- thortveitite-type indium disilicate, substitutional Zr impurity at the In site, 1/8 substitution: PBEsol substitution energy -3.6 eV
- MoSeTe (Pnnm), sheet, 1 layer: OFR2 electron affinity 3.6 eV